Simulation summary

sixfold-coordinated site on the α-AlF3 (01-12) surface, reaction Al* + 3 F* + 2 CH3SH(g) → Al vacancy + AlF(SCH3)2(g) + 2 HF(g) at a top Al atom (originally bonded to 6 F), 1.92 nm² cell / HSE06-D3(BJ)//r2SCAN+rVV10 (remark: r2SCAN+rVV10 missed its lab check on which materials etch) / net reaction energy per atom removed: 6.60 eV